Simulation summary

Crystal, System, Functional, Remark, Band position (harmonic approximation) [cm-1]
α-quartz SiO₂(101̄0) with 7.6 vicinal silanols per nm², "band of the bend of OH bonded to Hf and Si (the lower in wavenumber of 2 such; one mode per cell) at the reacting site after the step O-H* + HfCl4 → O-HfCl3* + HCl, slab model with a cell area of 1.3 nm²", PBEsol, such values missed their lab check in r2SCAN+rVV10; the product may have lower forms, 981